Simulation summary

F-covered Ru(10-10) (4.4 F atoms per nm² on the terrace), etch step *RuF4 + *F → RuF5(g) (the Ru is an adatom, and takes F from the terrace), lateral cell area of 0.92 nm² by r²SCAN+rVV10 (remark: its electronic state is in doubt; other bonds change too; r2SCAN+rVV10's magnetism here may be an artefact) → Ru-F separation at the saddle point (bond formed in the reaction) 2.74 Å, r(Ru-F) at the TS, bond broken 3.86 Å, lower bound on the imaginary frequency of the transition state 172 cm-1